Computed values

Ru (112̄3) grain boundary (structure 2) by LDA (CP2K, unrelaxed, basis: double-ζ polarised) -> specific GB resistivity γ 0.7184 fΩ m²
Be diffusing in a-SiO₂ along the O-Si⁴⁺-O path (model E, site 50, Si-O-Si bond angles of 125° and 131°) by PET-MAD (a learned potential) -> form. energy w.r.t. the atom in c-Si 0.913 eV, migration barrier E_m 1.26 eV
C for Si in the film (site 11, with 7 Ti and 2 Si as neighbours) at a contact of amorphous Ti0.50Si0.50 on Si, sample 7 by r2SCAN -> added volume ΔV from the dopant -1.07 Å³, post-dopant-removal residual energy 0.0073 eV, absolute residual volume change after dopant removal 2.7 Å³
Σ3(111) grain boundary in Cu with S at interstitial site 3 and vacancies at both the loose and the tight site, in a 3-fold supercell by r2SCAN (our DFT code, relaxing) -> GB segregation energy E_seg per defect -0.543 eV, interfacial energy of the grain boundary 0.696 J m⁻², grain boundary excess volume 1.48 Å, specific GB resistivity γ 1.151 fΩ m²
O/Ir(111) at -4.5% strain by PET-MAD (a learned potential) -> adsorption energy of atomic oxygen at 1/4 monolayer coverage -2.61 eV, ΔE_ads(O, 1/4 → 1/2 ML) -2.13 eV, oxygen adsorption energy for the coverage step from 1/2 to 1 ML -0.445 eV, perpendicular O vibrational frequency at 1/4 ML 563 cm-1
a Σ27(115) grain boundary in Co with Si for its tight atom by r2SCAN (VASP) -> GB segregation energy E_seg per defect -0.225 eV, interfacial energy of the grain boundary 0.931 J m⁻²
the insertion of Al(CH3) into H3C-SiH3 by ωB97M-V (PySCF) -> energy of the insertion transition state relative to the free reactants 132.27 kJ/mol, reaction energy E_rxn -102.18 kJ/mol, S–T gap of the attacking species 222.65 kJ/mol
Mo Σ3(112) grain boundary with S substituted at the loose site (2× supercell) by LDA (SIESTA, unrelaxed, basis: double-ζ polarised) -> specific GB resistivity γ 0.7532 fΩ m²